Calculated properties

V2In [Cmcm]
functional: r2SCAN+D3(BJ)-ATM
density of states within about 0.2 eV of the Fermi energy: 0.911 states/eV per atom

C11H17NO3 [P1], +1.5% uniaxial strain along [001], other dimensions held
functional: rVV10
remark: doubtful
CBM effective mass: 5.17 mₑ

CaLu2ZrO6 [R3]
functional: DFT (PBEsol)
formation enthalpy: -3.49 eV atom⁻¹

PdS2Br6 [P-1]
functional: SCAN+rVV10
remark: doubtful
CBM effective mass: 0.81 mₑ

ScIr2Hf [Fm-3m]
functional: HSEsol
calculated energy band gap: 0.00 eV

ZrTiPd2 [P4/mmm], biaxially strained by -0.5% in the (001) plane
functional: LAK
cell volume per atom: 17.8 Å³ per atom

Sc3InAl2N6 [Amm2], +2.4% uniaxial strain along [010]
functional: PET-OMAD-S (machine-learned potential)
strain energy per atom: 5.066 meV per atom
uniaxial stress (tension positive): 6.075 GPa

Ge3Si3N8 [R3], +3% strain along the [0001] axis, no transverse cell relaxation
functional: DFT (PBEsol)
remark: doubtful
hole eff. mass (directional harmonic avg.): 1.331 mₑ